Q: What does PBEsol on HSE06 geometries give for an interstitial Ir atom in alpha-quartz SiO2 (P3221, no. 154) (charge 0, spin 1/2, about C1 symmetry, nucleus: O with 2 Si at 1.63 to 2.03 Å and 1 Ir at 1.97 Å, 1.97 Å from the atom with the most spin) (remark: the sign means little, as η is near 1)?
A: The quadrupole coupling eQVzz/h of ¹⁷O is 4.77 MHz.

Q: What does PBEsol on r²SCAN+rVV10 geometries give for a free-standing (0001) film of 6 cation layers cut from wurtzite (P63mc) AlN (2×2 cell, with 1 × (F⁻ added on the positive face and H⁺ added on the negative face) per 33 Å² cell, faces named by its polarization as cut) (remark: not checked against measurements; the film left that phase as it relaxed, and what it became depends on the search; the bare film is only metastable)?
A: The energy change from the bare film (per pair of charges put on the faces, taking up HF, negative if favorable) is -8.114 eV.

Task: estimate the DD-RSH-CAM result for Er on the C site in Si2CN4 (Aea2, no. 41) (remark: the carriers may be the host's own; this method missed its lab check on levels).
Answer: zero phonon line (hole capture at charge -1) 3.74 eV, relaxation energy (hole capture at charge -1) 1.26 eV, emission peak if radiative (hole capture at charge -1) 2.49 eV and emission width at 300 K (hole capture at charge -1) 0.75 eV

Q: What does HSE06 give for the complex formed by W on the Hf site and Si on the Hf site in ordered Hf0.5Zr0.5O2 (Pc, no. 7) (ordered alloy, ground-state structure in each charge state) (remark: not checked against measurements)?
A: The relaxation volume (charge +1, Fermi level at the valence band top) is -2.7 Å³ and the relaxation volume (charge +1, Fermi level at the conduction band bottom) is -1.0 Å³.

Q: What does ωB97X-D3(BJ) give for the product complex (PC) for the ligand exchange ScBr3(g) + In(CH3)3(g) → Sc(CH3)Br2(g) + In(CH3)2Br(g) (in the singlet electronic state)?
A: The In-Br distance (bond that the reaction forms) is 2.72 Å and the In-Br Mayer bond order (bond that the reaction forms) is 0.41.

Q: What does LAK on r²SCAN geometries give for an O atom (bonded to 1 In and 2 Ga; 3.43 Å from the defect) at interstitial H (charge -1; as a hydroxyl; nearest metals Ga at 2.5 Å, Ga at 2.6 Å, In at 2.8 Å, Ga at 2.8 Å and Ga at 3.6 Å) in amorphous indium gallium zinc oxide with an atomic ratio of In:Ga:Zn = 1:4:1 (remark: such values missed their lab check; a learned potential made the glass; metals trap two of the electrons, and in HSE06 such forms are almost never as stable as charge +1)?
A: The quadrupole coupling C_Q of ¹⁷O is 5.05 MHz.

Q: What does HSE06 + one-dimensional multiphonon theory give for Na on the Ga site in β-Ga2O3 (C2/m, no. 12) (Ga site with 6 O ligands, mean bond length 2.00 Å, net spin moment 1 μB when the charge is -1 and 0 μB when it is -2) (remark: the carrier changes its orbital on the way; other routes probably dominate; such values missed their lab check badly, and real capture can be far faster)?
A: The direct multiphonon capture cross-section at 300 K (electron capture at charge -1) is 1e-23 cm², the direct multiphonon capture cross-section at 450 K (electron capture at charge -1) is 1.5e-22 cm², the direct multiphonon capture coefficient at 300 K (electron capture at charge -1) is 2.3e-16 cm³/s and the activation energy of the capture cross-section near 300 K (electron capture at charge -1) is 0.17 eV.

Task: estimate the HSE06 result for N_O defect near the interface between amorphous Al2O3 and the amorphous InGa3Zn2O8 beneath it (0.2 Å into the amorphous InGa3Zn2O8 from interface 1, at a site bonded to 1 Al + 1 Ga + 1 Zn, Fermi level at the VBM of amorphous InGa3Zn2O8, against N2 molecules and O2 molecules) (remark: one site in one model; includes a wider rearrangement of the stack; not converged with the cell's size; not checked against measurements).
Answer: formation energy (charge +4) -3.08 eV and formation energy (charge +2) 0.08 eV

Task: estimate the HISS result for Mn on B's site in BN (F-43m) (net spin 2 μB at charge +2 and 1 μB at charge +1) (remark: such values missed their lab check).
Answer: relaxation energy (charge +2, from the geometry of charge +1) 0.36 eV, Huang Rhys factor (charge +2, from the geometry of charge +1) 3.0, effective phonon energy (charge +2, along the +2/+1 configuration coordinate) 104 meV, relaxation energy (charge +1, from the geometry of charge +2) 0.39 eV, Huang Rhys factor (charge +1, from the geometry of charge +2) 3.1 and effective phonon energy (charge +1, along the +2/+1 configuration coordinate) 112 meV

Q: What does r²SCAN+rVV10//rev-vdW-DF2 give for solid Ga(C9H16NO2)3 (C9H16NO2 has SMILES CCOCCN=C(C)C=C(C)[O-]) (P21/c phase, molecular solid, 4 formula units in each primitive cell) (remark: the same calculation in rev-vdW-DF2 missed its lab check on differences between like compounds)?
A: The static sublimation energy (no vibrations) is 179.4 kJ/mol and the sublimation enthalpy at 298 K (estimated as the static energy minus 2RT) is 174.4 kJ/mol.

Task: estimate the RPBE//rev-vdW-DF2 result for the reaction Mo((CH3)3CN)2(N(CH3)2)2* → Mo((CH3)3CN)2(N(CH3)2)* + N(CH3)2* on Mo(321) precovered with 9.0 NH per nm² (1.67 nm² cell) (remark: the layer rearranges into a higher form than its reference, and a lower one may exist; it may split as it lands; the search may have missed a lower arrangement of the layer; the reactant is unbound in this method, so this means little).
Answer: activation barrier from the adsorbed reactant 0.48 eV

Q: What does binary-encounter-Bethe (BEB) theory on G0W0 levels//ωB97X-D3(BJ) give for gaseous Ru(CO)(tBu-dad) (name: carbonyl(1,4-di-tert-butyl-1,4-diazabutadiene)ruthenium) (remark: not checked against measurements; a ground state's spin is unsure)?
A: The peak total electron-impact ionization cross section is 44.4 Å² and the electron energy at the peak of the ionization cross section is 73 eV.

Q: What does r²SCAN-D4/SMD//B3LYP-D4 with 12 explicit outer waters give for the aqueous half-reaction [Fe(CN)2(H2O)4]⁺ + e⁻ ⇌ [Fe(CN)2(H2O)4] (ligand, in any protonation state: cyanide) (remark: the method's mean absolute error on like measurements is 0.30 V)?
A: The standard reduction potential vs SHE is 0.20 V.

Task: estimate the r²SCAN on r²SCAN+rVV10 geometries result for a surface Hf atom (bonded to 3 O and 4 F, and to As of the adsorbate; 2.1 Å below the adsorbate-free surface's top heavy atom) beside intact adsorbed AsH3 on F-terminated m-HfO2(-111) (18.3 F nm⁻²) (adsorption density 0.76 nm⁻²) (remark: the surface is metastable, as it has a lower form; a bond of the surface opens).
Answer: Bader charge of Hf (ground state) 2.67 e and Bader charge of Hf (with the core hole, counting its charge) 2.79 e

Q: What does r2SCAN give for an interstitial Au atom in 4H-SiC (4H structure, charge state -1, at the silicon site coordinated by 4 carbon atoms at 1.88 to 1.89 Å)?
A: The Bader charge of Si (one atom 1.1 Å from the defect's centre) is 1.69 e, the Bader charge of C (mean over 2 atoms 1.9 Å from the defect's centre) is -2.69 e, the Bader charge of C (one atom 2.7 Å from the defect's centre) is -2.40 e, the Bader charge of C (one atom 2.8 Å from the defect's centre) is -2.39 e, the Bader charge of Si (mean over 4 atoms 2.8 Å from the defect's centre) is 2.72 e and the Bader charge of C (one atom 2.9 Å from the defect's centre, the lower in value of 2 sorts there) is -2.82 e.

Task: estimate the RPBE//rev-vdW-DF2 result for the reaction cyclo[CH(SiI3)CHCHCHCH]* → cyclo[CH(SiI2)CHCHCHCH]* + I* on Mo/Si-terminated tetragonal MoSi2(110) (remark: not checked against measurements).
Answer: reaction energy (each species adsorbed separately) -0.94 eV